compound, space group, theory, result, observed
AlHF₂, "P1̄, #2", DFT-r2SCAN, crystallographic density Dx 2.70 g/cc; energy relative to competing phases 30 meV atom⁻¹; cohesive energy per atom 4.49 eV atom⁻¹, -
KNa3HgO3, P4/nmm, DFT-r2SCAN, crystallographic density Dx 4.08 g/cc; energy relative to competing phases 16 meV atom⁻¹; cohesive energy per atom 2.88 eV atom⁻¹, -
Ca₂MgO₂Br₂, "P3m1, #156", r²SCAN+rVV10, crystallographic density Dx 3.57 g/cc; energy relative to competing phases 400 meV atom⁻¹; cohesive energy per atom 4.52 eV atom⁻¹, -
Ba₂MgC₆O₆N₆, "R3̄, #148", DFT-r2SCAN, crystallographic density Dx 3.83 g/cc; energy relative to competing phases 2 meV atom⁻¹; cohesive energy per atom 5.95 eV atom⁻¹, -
"ZIF(Be) with H at each of ligand sites 2, 4 and 5", -, PBE-D3, mass per unit volume 0.764 g/cc; largest cavity diameter (LCD) 11.1 Å, -
ScO(OH), "Cmc2₁, #36", r²SCAN+rVV10, crystallographic density Dx 3.09 g/cc; energy relative to competing phases 15 meV atom⁻¹; cohesive energy per atom 5.91 eV atom⁻¹, "ScO(OH) (orthorhombic, Cmcm): density = 3020 kg/m³"
Nb5AlSn3, Imm2, DFT-r2SCAN, crystallographic density Dx 8.03 g/cc; energy relative to competing phases 131 meV atom⁻¹; cohesive energy per atom 5.19 eV atom⁻¹; D(EF) 0.37 per eV per atom, -
Zr2ON2, Iba2, DFT-r2SCAN, crystallographic density Dx 5.76 g/cc; energy relative to competing phases -13 meV atom⁻¹; cohesive energy per atom 7.16 eV atom⁻¹, -